ordered Sn0.125Si0.875C [No. 6], +3% shear strain between [010] and [100]; DFT-PBEsol; average nearest-neighbor distance: 1.891 Å; min. Si–1NN distance: 1.822 Å; longest Si–X distance (X = first-shell neighbor): 1.964 Å
BaNbO3 [Pm-3m], on the lattice of EuNbO3; DFT-PBEsol; average nearest-neighbor distance: 2.168 Å; mean distance between the barium site and the 12 closest atoms: 2.832 Å
WMoO6 [Fm-3m], +2.4% biaxial strain in the (001) plane, other dimensions held; DFT-r2SCAN; average nearest-neighbor distance: 1.899 Å; min. Mo–1NN distance: 1.857 Å; longest Mo–X distance (X = first-shell neighbor): 1.967 Å
Ga2Al2N2AsP [No. 3], +1.5% biaxial strain in the (001) plane, other dimensions held; DFT-r2SCAN; average nearest-neighbor distance: 2.103 Å; min. P–1NN distance: 2.317 Å; longest P–X distance (X = first-shell neighbor): 2.335 Å
LaBiSc2O6 [No. 123], on the lattice of LaYSc2O6; DFT-r2SCAN; average nearest-neighbor distance: 2.175 Å; mean distance between the bismuth site and the 12 closest atoms: 2.864 Å
VAsCl [No. 38], -4.5% biaxial strain in the (100) plane, other dimensions held; PBE+D3(BJ) (remark: doubtful: the cell may not be fully relaxed); average nearest-neighbor distance: 2.454 Å; min. As–1NN distance: 2.558 Å; longest As–X distance (X = first-shell neighbor): 2.560 Å
ordered PbS0.5Se0.5 [No. 129], +1.5% shear strain between [100] and [001]; rVV10; average nearest-neighbor distance: 3.019 Å; min. S–1NN distance: 2.988 Å; longest S–X distance (X = first-shell neighbor): 3.075 Å
cubic mercury telluride [No. 216], +4.5% shear strain between [110] and [001]; DFT-PBEsol; average nearest-neighbor distance: 2.811 Å; min. Te–1NN distance: 2.811 Å; longest Te–X distance (X = first-shell neighbor): 2.828 Å
tantalum nitride [No. 187], on the lattice of VN; DFT-PBEsol; average nearest-neighbor distance: 2.048 Å; mean distance between the tantalum site and the 6 closest atoms: 2.048 Å
MnFe4Co3 [No. 35], +1.5% biaxial strain in the (001) plane, other dimensions held; DFT-PBE; average nearest-neighbor distance: 2.459 Å; min. Fe–1NN distance: 2.456 Å; longest Fe–X distance (X = first-shell neighbor): 2.495 Å
BaSrRu2O6 [No. 123], -4.5% biaxial strain in the (001) plane, other dimensions held; DFT-PBE; average nearest-neighbor distance: 2.092 Å; min. O–1NN distance: 1.916 Å; longest O–X distance (X = first-shell neighbor): 2.024 Å
nickel disilicide [No. 225], +3.6% shear strain between [001] and [110]; DFT-PBEsol; average nearest-neighbor distance: 2.314 Å; min. Si–1NN distance: 2.314 Å; longest Si–X distance (X = first-shell neighbor): 2.354 Å
Ag6InSn [No. 123], +3% biaxial strain in the (001) plane, other dimensions held; DFT-PBE; average nearest-neighbor distance: 3.035 Å; min. In–1NN distance: 3.030 Å; longest In–X distance (X = first-shell neighbor): 3.125 Å
GeBiGaTe4 [No. 160], +2% biaxial strain in the (0001) plane, other dimensions held; rev-vdW-DF2; average nearest-neighbor distance: 2.966 Å; min. Bi–1NN distance: 3.074 Å; longest Bi–X distance (X = first-shell neighbor): 3.286 Å
Zr7NiSi8 [No. 6], on the lattice of Ti7NiSi8; DFT-r2SCAN; average nearest-neighbor distance: 2.436 Å; mean distance between the zirconium site and the 7 closest atoms: 2.638 Å
indium arsenide [No. 186], on the lattice of InP; DFT (LDA); average nearest-neighbor distance: 2.524 Å; mean distance between the arsenic site and the 4 closest atoms: 2.525 Å
SrSeO4 [F-43m], on the lattice of BaSeO4; DFT-PBEsol; average nearest-neighbor distance: 1.902 Å; mean distance between the strontium site and the 12 closest atoms: 3.133 Å
Li4TiO4 [Cmcm], +2.25% shear strain between [001] and [010]; DFT-PBEsol; average nearest-neighbor distance: 1.878 Å; min. O–1NN distance: 1.824 Å; longest O–X distance (X = first-shell neighbor): 2.142 Å
TaSnSe4, ultrathin sheet; DFT-PBEsol; average nearest-neighbor distance: 2.611 Å; thickness between the outermost atoms: 3.386 Å; lattice constant a: 3.499 Å; lattice parameter b: 6.605 Å; mean distance between the tin site and the 6 closest atoms: 2.840 Å
H2Cd2SiO5 [No. 44], on the lattice of H2Zn2SiO5; DFT-r2SCAN; average nearest-neighbor distance: 1.473 Å; mean distance between the cadmium site and the 4 closest atoms: 2.089 Å
GaAlO3 [No. 155], +4.5% shear strain between [11-20] and [1-100]; DFT-PBEsol; average nearest-neighbor distance: 1.877 Å; min. O–1NN distance: 1.845 Å; longest O–X distance (X = first-shell neighbor): 2.112 Å
Ta3TiSe8, sheet; DFT (LDA); average nearest-neighbor distance: 2.523 Å; thickness between the outermost atoms: 3.380 Å; lattice constant a: 3.415 Å; lattice parameter b: 11.81 Å; mean distance between the titanium site and the 6 closest atoms: 2.509 Å
Pb3CdSe2Te2 [No. 160], +0.75% shear strain between [11-20] and [1-100]; DFT-PBEsol; average nearest-neighbor distance: 3.016 Å; min. Se–1NN distance: 2.882 Å; longest Se–X distance (X = first-shell neighbor): 3.067 Å
SnSi2Ge3 [No. 156], +3% biaxial strain in the (0001) plane, other dimensions held; DFT-PBEsol; average nearest-neighbor distance: 2.464 Å; min. Ge–1NN distance: 2.407 Å; longest Ge–X distance (X = first-shell neighbor): 2.671 Å